Simulation summary

## free-standing (001) slab of monoclinic (P21/c) HfO2 with 8 cation layers, 2 H2O(ads) per side per cell, cell area 26 Å²
HSE06 on r2SCAN+rVV10 geometries results
remark: not checked against measurements; sensitive to the arrangement of H; the k-mesh can miss a band edge
ionisation energy (mean of both faces): 7.04 eV
electron affinity (mean of both faces): 1.32 eV
calculated band gap (counting any surface states): 5.7 eV

## free-standing (111) slab of monoclinic (P21/c) Hf0.5Zr0.5O2 with 5 cation layers, Hf and Zr planes interleaved one by one, -3% applied biaxial strain, both faces bare
one-shot HSE06 on r2SCAN+rVV10 orbitals and geometries results
remark: this method missed its lab check; the k-mesh can miss a band edge
ionisation energy (from the bulk band edge, face with the higher vacuum level): 8.34 eV
ionisation energy (from the bulk band edge, face with the lower vacuum level): 8.31 eV

## a free-standing (001) film of 4 cation layers cut from α-PbO2-type (Pbcn) TiO2, indexed on a 4.5 × 5.5 × 4.9 Å cell, bare
r2SCAN+rVV10 results
remark: the same calculation in HSE06 missed its lab check; the k-mesh can miss a band edge
ionisation energy (from the bulk band edge, mean of both faces): 7.47 eV

## a free-standing (100) film of 6 cation layers cut from monoclinic (P21/c) ZrO2, with 2 H2O taken up on each face per 28 Å² cell
HSE06 on r2SCAN+rVV10 geometries results
remark: this method missed its lab check; sensitive to the arrangement of H; the k-mesh can miss a band edge
ionisation energy (from the bulk band edge, mean of both faces): 7.54 eV

## (001)-oriented freestanding β-Ga2O3 (C2/m) film 6 cation layers thick, indices defined for lattice constants 12.2, 3.0, 5.8 Å, nothing adsorbed
one-shot HSE06 on r2SCAN+rVV10 orbitals and geometries results
remark: this method missed its lab check; the k-mesh can miss a band edge
ionisation energy (from the bulk band edge, mean of both faces): 10.52 eV

## 2-cation-layer CeO2(100) slab (fluorite, Fm-3m) in vacuum, clean surface
one-shot HSE06 on r2SCAN+rVV10 orbitals and geometries results
remark: not checked against measurements; it may have no barrier to the lower form; only metastable; the k-mesh can miss a band edge
ionisation energy (face with the higher vacuum level): 7.06 eV
ionisation energy (face with the lower vacuum level): 7.02 eV

## a free-standing (001) film of 3 cation layers cut from α-PbO2-type (Pbcn) GeO2, indexed on a 4.3 × 5.3 × 4.8 Å cell, bare
r2SCAN+rVV10 results
remark: not checked against measurements; it may have no barrier to the lower form; only metastable; the k-mesh can miss a band edge
ionisation energy (mean of both faces): 7.85 eV
electron affinity (mean of both faces): 5.22 eV
calculated band gap (counting any surface states): 2.6 eV